First-principles data

Crystal & Symmetry & Case & Functional & Remark & Result \\
\hline
4H-SiC & P63mc & Cl on C's site next to Ga on Si's site, in its lowest form at each charge & r2SCAN meta-GGA & not checked against measurements & lowest principal value of the elastic dipole (positive if it expands the crystal) (charge +1, Fermi level at the valence band top) 14.0 eV; middle principal value of the elastic dipole (positive if it expands the crystal) (charge +1, Fermi level at the valence band top) 23.3 eV; highest principal value of the elastic dipole (positive if it expands the crystal) (charge +1, Fermi level at the valence band top) 25.8 eV \\
alpha-Al$_2$O$_3$ & - & H–La complex (H$_{\mathrm{i}}$–La$_{\mathrm{Al}}$), in its lowest form at each charge & HSE06 hybrid DFT & not checked against measurements & lowest principal value of the elastic dipole (positive if it expands the crystal) (charge +1, Fermi level at the valence band top) 29.1 eV; middle principal value of the elastic dipole (positive if it expands the crystal) (charge +1, Fermi level at the valence band top) 34.4 eV; highest principal value of the elastic dipole (positive if it expands the crystal) (charge +1, Fermi level at the valence band top) 37.9 eV \\
c-Si & - & F–Zn complex (F$_{\mathrm{i}}$–Zn$_{\mathrm{Si}}$), in its lowest form at each charge & r2SCAN meta-GGA & - & lowest principal value of the elastic dipole (positive if it expands the crystal) (charge -1, Fermi level at the valence band top) 5.4 eV; middle principal value of the elastic dipole (positive if it expands the crystal) (charge -1, Fermi level at the valence band top) 6.0 eV; highest principal value of the elastic dipole (positive if it expands the crystal) (charge -1, Fermi level at the valence band top) 15.1 eV \\
rhombohedral LaAlO3 & R-3c & Mg on Al's site next to Si on Al's site, in its lowest form at each charge & HSEsol & rough, as the host's stress is far from linear; the supercell may bias an open shell's anisotropy; not checked against measurements & lowest principal value of the elastic dipole (positive if it expands the crystal) (charge +2, Fermi level at the valence band top) -1.8 eV; middle principal value of the elastic dipole (positive if it expands the crystal) (charge +2, Fermi level at the valence band top) 5.1 eV; highest principal value of the elastic dipole (positive if it expands the crystal) (charge +2, Fermi level at the valence band top) 11.7 eV \\
monoclinic ZrO$_2$ & P2$_1$/c & Sc–Nb complex (Sc$_{\mathrm{Zr}}$–Nb$_{\mathrm{Zr}}$), in its lowest form at each charge & r2SCAN meta-GGA & the supercell may bias an open shell's anisotropy; not checked against measurements & lowest principal value of the elastic dipole (positive if it expands the crystal) (charge -1, Fermi level at the valence band top) -5.9 eV; middle principal value of the elastic dipole (positive if it expands the crystal) (charge -1, Fermi level at the valence band top) -3.3 eV; highest principal value of the elastic dipole (positive if it expands the crystal) (charge -1, Fermi level at the valence band top) 0.8 eV \\
monoclinic HfO$_2$ & - & S–Lu complex (S$_{\mathrm{O}}$–Lu$_{\mathrm{Hf}}$), in its lowest form at each charge & DD-r2SCAN & not checked against measurements & lowest principal value of the elastic dipole (positive if it expands the crystal) (charge +3, Fermi level at the valence band top) 5.9 eV; middle principal value of the elastic dipole (positive if it expands the crystal) (charge +3, Fermi level at the valence band top) 20.3 eV; highest principal value of the elastic dipole (positive if it expands the crystal) (charge +3, Fermi level at the valence band top) 23.4 eV \\
alpha-quartz SiO$_2$ & P3$_2$21 & Na–C complex (Na$_{\mathrm{i}}$–C$_{\mathrm{Si}}$), in its lowest form at each charge & r2SCAN meta-GGA & the supercell may bias an open shell's anisotropy; not checked against measurements & lowest principal value of the elastic dipole (positive if it expands the crystal) (charge 0) -4.8 eV; middle principal value of the elastic dipole (positive if it expands the crystal) (charge 0) 2.4 eV; highest principal value of the elastic dipole (positive if it expands the crystal) (charge 0) 8.5 eV \\
wurtzite ZnO & - & vacancy–In complex (Vac$_{\mathrm{O}}$–In$_{\mathrm{Zn}}$), in its lowest form at each charge & HSE06 hybrid DFT & the pair may not be bound; not checked against measurements & lowest principal value of the elastic dipole (positive if it expands the crystal) (charge +3, Fermi level at the valence band top) 18.5 eV; middle principal value of the elastic dipole (positive if it expands the crystal) (charge +3, Fermi level at the valence band top) 26.5 eV; highest principal value of the elastic dipole (positive if it expands the crystal) (charge +3, Fermi level at the valence band top) 26.5 eV \\
w-AlN & - & vacancy–S complex (Vac$_{\mathrm{N}}$–S$_{\mathrm{N}}$), in its lowest form at each charge & DD-r2SCAN & not checked against measurements & lowest principal value of the elastic dipole (positive if it expands the crystal) (charge -1, Fermi level at the valence band top) 13.1 eV; middle principal value of the elastic dipole (positive if it expands the crystal) (charge -1, Fermi level at the valence band top) 18.3 eV; highest principal value of the elastic dipole (positive if it expands the crystal) (charge -1, Fermi level at the valence band top) 28.7 eV \\
zinc-blende GaAs & F-43m & Li–Si complex (Li$_{\mathrm{i}}$–Si$_{\mathrm{As}}$), in its lowest form at each charge & r2SCAN meta-GGA & - & lowest principal value of the elastic dipole (positive if it expands the crystal) (charge 0) 2.7 eV; middle principal value of the elastic dipole (positive if it expands the crystal) (charge 0) 2.7 eV; highest principal value of the elastic dipole (positive if it expands the crystal) (charge 0) 3.3 eV \\
C & Fd-3m & Al on C's site next to Be on C's site, in its lowest form at each charge & r2SCAN meta-GGA & - & lowest principal value of the elastic dipole (positive if it expands the crystal) (charge -1, Fermi level at the valence band top) 7.0 eV; middle principal value of the elastic dipole (positive if it expands the crystal) (charge -1, Fermi level at the valence band top) 39.1 eV; highest principal value of the elastic dipole (positive if it expands the crystal) (charge -1, Fermi level at the valence band top) 39.1 eV \\